r²SCAN gives LuSb3O9 (P21/m) a bulk modulus B0 of 159 GPa.
HSE06 gives Lu7AgGe4O20 (P1) a computed band gap of 1.9 eV.
r²SCAN gives the CaPd5(30-31) surface (P6/mmm) a work function of 4.3 eV.
r²SCAN gives InAl4N5 (Cmc21) a D_calc of 4.31 g cm⁻³, a signed distance to the hull of all other phases (positive above) of 24 meV atom⁻¹ and a cohesive energy of the solid of 5.37 eV atom⁻¹.
r2SCAN+rVV10 gives Ti(NO3)4 (P21/c) a total magnetic moment per atom of 0.0 μB/atom.
r²SCAN predicts that FeCoSi2 (Fm-3m) has a shear modulus of 89 GPa and a Young's modulus of 237 GPa.
r²SCAN predicts that Cu2Mg11Zn15Te27 (R3m) has a total magnetic moment per atom of 0.0 μB/atom.
When CaB2O4 (Pbcn) is measured, the formation enthalpy is -2030.9 kJ/mol (single crystal, 298 K). r²SCAN gives calciborite (CaB2O4) a formation enthalpy of -2.9 eV atom⁻¹.
r2SCAN+rVV10 gives Ga5O6N (C2/m) a shear modulus of 71 GPa and a Young's modulus of 186 GPa.
r²SCAN gives ZrSe (P4/nmm) a total magnetic moment per atom of 0.0 μB/atom.
the study of a defect (r2SCAN, against HSE06's band edges) gives As_Se in Y3CuSiSe7 (P63) a mid-gap defect formation energy in the most favourable chemical-potential limit of 0.96 eV and an acceptor-related emission peak energy of 1.40 eV.
r²SCAN gives the NaTh2S3(0001) surface (R-3m) a work function of 1.3 eV.